Calculated properties

crystal & space group & theory & ΔE_f [eV atom⁻¹] \\
\hline
intermetallic Ra8Hg4Sn3Bi & Pm-3m & GGA-PBEsol & -0.58 \\
Ti2VAl5B16 (titanium vanadium aluminum boride) & P6/mmm & r²SCAN & -0.40 \\